{"formula": "cubic Ga2La6NO", "sg": "No. 225", "case": "neutral Ga monovacancy, 30-atom cell, from the pure elements", "xc": "r2SCAN+D3(BJ)-ATM", "remark": "doubtful: it includes the strain energy of another functional's geometry", "formation energy [eV]": 3.55}
{"formula": "Mg3ZnTe4", "sg": "Cm", "xc": "PBEsol", "volume [Å³/atom]": 32.0}
{"formula": "NiAl5", "case": "(110) film, about 8 Å thick, with Co for the outermost Al", "xc": "MS-B86bl", "net magnetic moment [μB/atom]": 0.60}
{"formula": "tetragonal HfPd9Zn2", "sg": "No. 123", "case": "In substitutional on Zn, 1 in 4", "xc": "HSE06", "substitution energy [eV]": -0.84}
{"formula": "monoclinic Al3GaIn2Sb6", "sg": "No. 6", "case": "As substitutional on Sb (site 4 of 6), 1 in 24", "xc": "r2SCAN", "substitution energy [eV]": -0.40}
{"formula": "tetragonal AlHfPtRh", "sg": "No. 119", "case": "Si substitutional on Al, 1 in 8", "xc": "HSE06", "substitution energy [eV]": 1.09}
{"formula": "tetragonal Ga2LaPdZn", "sg": "No. 119", "case": "(100)-oriented surface, 4.3 Å film", "xc": "PBEsol", "density of states within about 0.2 eV of the Fermi level [states/eV per atom]": 0.762}
{"formula": "tetragonal WZn3Zr4", "sg": "No. 123", "xc": "PBEsol", "elastic constant C33 [GPa]": 150.2, "elastic constant C44 [GPa]": 64.49, "Poisson's ratio (Hill average)": 0.321, "longitudinal speed of sound in a polycrystal [km/s]": 4.756, "transverse speed of sound in a polycrystal [km/s]": 2.443, "elastic Debye temperature [K]": 310.5}
{"formula": "orthorhombic Cd2PbSeSn2Te4", "sg": "No. 65", "xc": "LDA", "density of states within about 0.4 eV of the Fermi level [states/eV per atom]": 0.197}
{"formula": "tetragonal GeMoO4", "sg": "No. 109", "xc": "PBEsol", "net magnetic moment [μB/atom]": 0.26}
{"formula": "tetragonal Ag2KSbSe4", "sg": "No. 121", "case": "(100)-oriented surface, 17.5 Å film", "xc": "MS1", "remark": "doubtful: it includes the strain energy of another functional's geometry", "surface energy [J/m2]": 0.10}
{"formula": "hexagonal As4Ru6Y", "sg": "No. 187", "case": "neutral interstitial Y, 33-atom cell, from the pure elements", "xc": "MACE-MPA-0 (machine-learned potential)", "formation energy [eV]": 4.74}
{"formula": "monoclinic CaLi2Te4Th", "sg": "No. 10", "case": "neutral Li monovacancy (site 2 of 2), 32-atom cell, from the pure elements", "xc": "PBEsol", "formation energy [eV]": 2.65}
{"formula": "triclinic BeHg2Te3", "sg": "No. 1", "case": "Al substitutional on Hg (site 2 of 4), 1 in 8", "xc": "r2SCAN", "lattice constant a [Å]": 4.401, "lattice constant b [Å]": 7.725, "lattice constant c [Å]": 11.70, "mean distance from the doped site to its 4 nearest neighbours [Å]": 2.681, "change in volume per atom [%]": -0.642}
{"formula": "trigonal C2SiTi", "sg": "No. 156", "case": "Ga substitutional on Si, 1 in 9", "xc": "r2SCAN", "theoretical widest gap near the Fermi level [eV]": 1.266, "theoretical gap between filled and empty levels [eV]": 0.000}
{"formula": "cubic Br6Cs2Mo", "sg": "No. 225", "case": "In substitutional on Mo, 1 in 4", "xc": "optPBE-vdW", "remark": "doubtful: it includes the strain energy of another functional's geometry", "substitution energy [eV]": -0.61}
{"formula": "trigonal C6HfNb3Ta2", "sg": "No. 156", "case": "neutral Ta monovacancy (site 2 of 2), 48-atom cell, from the pure elements", "xc": "r2SCAN", "remark": "doubtful", "formation energy [eV]": 4.52}
{"formula": "orthorhombic Pb5S3Se3Sn", "sg": "No. 25", "case": "Cl substitutional on S (site 1 of 3), 1 in 12", "xc": "optPBE-vdW", "theoretical widest gap near the Fermi level [eV]": 0.227, "theoretical gap between filled and empty levels [eV]": 0.000}
{"formula": "tetragonal As2MnPdSr", "sg": "No. 119", "case": "(100)-oriented surface, 8.3 Å film", "xc": "HSEsol", "net magnetic moment [μB/atom]": 0.76}
{"formula": "trigonal Cd2SSe3Zn2", "sg": "No. 156", "case": "Bi substitutional on Se (next to 4 Zn), 1 in 12", "xc": "DD-r2SCANH", "remark": "doubtful: a missing or small moment may come from starting with too little spin, or none", "net spin moment of the cell [μB]": 0.000, "largest spin moment on one atom [μB]": 0.000}
{"formula": "tetragonal Au2Cs3I", "sg": "No. 123", "case": "neutral Au monovacancy, 24-atom cell", "xc": "r2SCAN", "remark": "doubtful: the moment doesn't fit the electron count, so bands are partly filled on this k-mesh", "net spin moment of the cell [μB]": 0.833, "largest spin moment on one atom [μB]": 0.009}
{"formula": "Zr2PtGa2", "sg": "P4/mbm", "case": "(100) surface, 16.2 Å film", "xc": "HISS", "work function [eV]": 3.55}
{"formula": "G-phase Al12Mn", "xc": "r2SCAN", "lattice constant a [Å]": 7.419, "experimental value": "a = 7.5 Å (1/0 cubic approximant)"}
{"formula": "hexagonal Cu3TaTi3", "sg": "No. 183", "xc": "EAM (force field)", "shear modulus (Hill average) [GPa]": 33.12, "Young's modulus (Hill average) [GPa]": 90.64, "highest zone-centre vibration of the computed cell [cm⁻¹]": 345.5, "energy of mixing from Ta4Cu3 and Ti4Cu3 in the P6/mmm structure [meV/atom]": 52.58, "Poisson's ratio (Hill average)": 0.368, "longitudinal speed of sound in a polycrystal [km/s]": 4.432}
{"formula": "monoclinic Ag2W5", "sg": "No. 12", "case": "(110)-oriented surface, 8.7 Å film", "xc": "r2SCAN", "density of states within about 0.2 eV of the Fermi level [states/eV per atom]": 0.678}
{"formula": "tetragonal GdPdSb2", "sg": "No. 129", "case": "(100)-oriented surface, 8.8 Å film", "xc": "PBEsol", "net magnetic moment [μB/atom]": 1.74}
{"formula": "trigonal Cd2Hg2SSe3", "sg": "No. 156", "case": "(11-20)-oriented surface, 6.4 Å film", "xc": "PBEsol", "electron affinity [eV]": 4.30}
{"formula": "Sb6SeTe8", "case": "nanosheet", "xc": "PBEsol", "electron affinity [eV]": 4.37}
{"formula": "monoclinic O7Sc2Si2", "sg": "No. 14", "xc": "PBEsol", "formation energy [eV/atom]": -3.27}
{"formula": "cubic InNb6Ta", "sg": "No. 200", "case": "neutral Ta monovacancy, 32-atom cell", "xc": "SOGGA", "density of states within about 0.4 eV of the Fermi level [states/eV per atom]": 1.102}
{"formula": "ScFe4P2", "sg": "P42/mnm", "case": "Pt substituting for Fe, 1 in 16", "xc": "optB86b-vdW", "remark": "doubtful: it includes the strain energy of another functional's geometry", "substitution energy [eV]": -0.04}
{"formula": "MoS4W", "case": "neutral Mo monovacancy in a sheet, 24-atom cell", "xc": "LDA", "ionization energy [eV]": 5.90}